- ordered Be4CuMg0.5Cd0.5 in P-4m2, SL with (m, n) = (1, 1): PBE (remark: doubtful) density of states within about 0.4 eV of the Fermi level 0.190 states/eV per atom